Calculated properties

| compound | case | theory | remark | log10 of the complex formation constant at 25 °C |
|---|---|---|---|---|
| ligand exchange reaction [Ir(H$_{2}$O)$_{6}$]³⁺ + C$_{2}$H$_{3}$O$_{2}$⁻ → [Ir(C$_{2}$H$_{3}$O$_{2}$)(H$_{2}$O)$_{5}$]²⁺ + H$_{2}$O in water | ligand, in any protonation state: acetate | PBE0-D3(BJ)/SMD//B3LYP-D4 with no outer waters | the same calculation in ωB97M-V/SMD missed its lab check; the method's mean absolute error on like measurements is 10.0 log units | 18.0 |
| ligand substitution reaction [Bi(NH$_{3}$)$_{2}$(H$_{2}$O)$_{6}$]³⁺ + NH$_{3}$ → [Bi(NH$_{3}$)$_{3}$(H$_{2}$O)$_{5}$]³⁺ + H$_{2}$O in water | - | LC-ωPBE-D3(BJ)/SMD//B3LYP-D4 with no outer waters | the same calculation in ωB97M-V/SMD missed its lab check; the method's mean absolute error on like measurements is 10.4 log units | 5.1 |